DFT results

| Formula | Case | Method | Remark | O 1s core-level binding energy (CLBE, from the surface's pre-adsorption vacuum level, aligned to one measured peak) [eV] | O 1s CLS relative to the substrate component [eV] |
|---|---|---|---|---|---|
| hydroxylated alpha-phase Al2O3 (0001) with 15.3 × 10¹⁴ bridging OH groups per cm² | surface O atom (bonded to H and 2 Al, and to Ga of the adsorbate; donating 2 H bonds to O; level with the adsorbate-free surface's top heavy atom; one of 3 alike) beside the adsorbed product of the step O-H* + Ga2Cl6 → O-Ga2Cl5* + HCl, θ = 0.73 nm⁻² | HSE06 ΔSCF on r2SCAN+rVV10 geometries | its lab check passed, but had no case like this; the product may have lower forms | 536.15 | 1.99 |